Computed values

Crystal & Space group & Case & Theory & Remark & Result \\
\hline
amorphous Al2O3 on the (11-20) surface of ZnO & - & O atom (bonded to 3 Al at 1.78 to 1.88 Å; 5.8 Å into the amorphous Al2O3 from the interface) in a stack & PBEsol ΔSCF on HSE06 geometries & atoms' shifts narrowly missed their lab check; one small model of the interface; includes this model's interface dipole & O 1s chemical shift from the average binding energy in the bulk-like region of the ZnO 0.44 eV; initial-state component of the oxygen 1s chemical shift from the mean peak position inside the ZnO -0.91 eV; final-state (relaxation) component of the O 1s chemical shift referenced to the mean peak position inside the ZnO 1.35 eV \\
amorphous Al2O3 with 7.2 F atoms/nm² & - & C atom (in CH3; bonded to 3 H, and to Al of the surface) of reacted InMe3 (split into C2H6In (on F) and CH3 (on Al)), areal coverage of 0.90 per square nanometer & HSE06 ΔSCF on r2SCAN+rVV10 geometries & not checked against measurements; one small patch, and a learned potential made the glass; the surface is metastable, as it has a lower form; other products may be lower & E_B(C 1s) − E_B(C 1s, C bonded to 3 H and In in gas-phase InMe3) 1.02 eV \\
gas-phase reaction SiMe3(NHtBu) → SiMe3(NH2) + Me2C=CH2 & - & - & PBE0-D3(BJ) & not checked against measurements & single-step enthalpy barrier at 298 K 286.4 kJ mol⁻¹; activation entropy ΔS‡ at T = 298 K and p = 1 bar for a single step 2 J/(mol K) \\
ZrNbP & Pnma, #62 & structure optimized with r2SCAN, axes chosen so that c > a > b & HSE06 + Boltzmann transport with a constant mean free path & the same calculation in r2SCAN missed its lab check & apparent carrier concentration from the magnitude of the mean Hall coefficient at 295 K 1.66 ×10²² cm⁻³; Hall mobility per nanometre of carrier mean free path (T = 295 K) 1.82 cm² V⁻¹ s⁻¹ \\
aqueous reaction HOOCCOOH + Al(OH)2(OAl(OH)2(H2O))(H2O) → Al(OH)2(OC(O)(C(O)(OH)))(H2O) + Al(OH)3(H2O) & - & solutes in molecular (undissociated) form, 1 M in pure water, implicit solvation only & ωB97M-V/SMD//B3LYP-D4 & checked against only a few measurements & Δ_rG(25 °C) 14.6 kJ mol⁻¹; electronic energy of reaction 21.2 kJ mol⁻¹ \\
Ru & P6_3/mmc, #194 & Cu impurity on the (0001) surface, A-type step (close-packed, square microfacet) on the unreconstructed stepped (01-19) surface, terraces averaging 10.5 Å in width between alternating A- and B-type steps, substitutional Cu on a first-layer Ru site at the terrace center, 1 Cu per 8.1 Å of step length & PBEsol & converged only to about 0.04 eV & ΔΦ relative to the clean surface 0.00 eV \\
intrinsic stacking fault on (111) in a random diamond-cubic Si0.667Ge0.333 alloy & - & no solute redistribution & HSE06 on r2SCAN geometries & the same calculation in r2SCAN missed its lab check & fault energy per unit area 54.3 mJ/m² \\
bare TiN(100) slab & - & reaction [C6H6N]* + Ru(dmbd)(CO)3 → [C6H6N]Ru(dmbd)(CO)2* + CO (Ru(dmbd)(CO)3 = tricarbonyl(2,3-dimethylbutadiene)ruthenium) at a full inhibitor layer of aniline (bound by aniline → C6H6N* + ½ H2; 4.5 per nm²), less one molecule per cell,, 1.78 nm² supercell, gas pressure 10 Pa & transition-state theory on optB88-vdW//r2SCAN+rVV10 & not checked against measurements; an unconfirmed saddle; with estimated vibrations & activation energy for reaction out of the adsorbed state from the Arrhenius equation at 250 °C 2.28 eV; common logarithm of the forward reaction rate coefficient (per second, from the adsorbed state) at 250 °C -8.9; log10(k_−1/s⁻¹) for the reverse step at 250 °C 3.5; log10 of the reactive sticking probability at 250 °C -21.9 \\